r2SCAN (VASP, on a learned potential's structure) predicts that Si diffusion at the SiO₂/Si(001) interface via the O–Si⁴⁺–O path (model A, hop around site 16, ∠Si–O–Si = 140° and 162°) has a migration barrier of 2.43 eV.